At the HSE06 ΔSCF on r2SCAN+rVV10 geometries level, a surface In atom (bonded to 4 O, and to Cl of the adsorbate; 1.4 Å below the adsorbate-free surface's top heavy atom) beside intact adsorbed InCl3 on a-InGaZnO<sub>4</sub> with OH coverage of 6.9 nm⁻² (coverage = 0.86/nm2) (remark: its lab check passed, but had no case like this; one small patch, and a learned potential made the glass; the surface is metastable, as it has a lower form; partly dissociated, with a bond stretched by over 18%; a bond of the surface opens) shows an In 3d5/2 binding energy shift relative to the substrate peak of 0.80 eV.